| Formula | Space group | System | Theory | Remark | Result |
|---|---|---|---|---|---|
| monoclinic HfO2 | P21/c | interstitial Fe, charge -1, spin 1/2, about C1 symmetry, nucleus: O with 1 Fe at 2.02 Å and 3 Hf at 2.11 to 2.15 Å, 2.02 Å from the atom with the most spin | HSE06 | - | ¹⁷O A_iso -14.7 MHz; b(¹⁷O) in A∥ = a + 2b -2.32 MHz; e²qQ/h for ¹⁷O -1.57 MHz; ηQ 0.61; atomic spin population (Voronoi partitioning) 0.007 electrons; atomic s spin population ρs (PAW sphere) 0.002 electrons |
| alpha-Al2O3 | R-3c | C on O's site next to N on O's site, charge +2, spin 1/2, about C1 symmetry, nucleus: O with 1 C at 1.49 Å and 3 Al at 1.87 to 2.09 Å, 1.49 Å from the atom with the most spin | r2SCAN on HSE06 geometries | in a test radical the isotropic part was over 25% off the all-electron value | ¹⁷O A_iso -13.9 MHz; b(¹⁷O) in A∥ = a + 2b -9.67 MHz |
| α-quartz silica | P3221 | platinum dopant on a silicon site, charge 0, spin 1, about C2 symmetry, nucleus: O with 2 Si at 1.60 to 1.61 Å, 3.99 Å from the atom with the most spin, mean of 2 alike | HSE06 | - | ¹⁷O A_iso -1.24 MHz; b(¹⁷O) in A∥ = a + 2b -1.01 MHz; e²qQ/h for ¹⁷O -5.18 MHz; ηQ 0.30; atomic spin population (Voronoi partitioning) 0.010 electrons; p-projected spin magnetization within the atom's PAW sphere 0.009 electrons |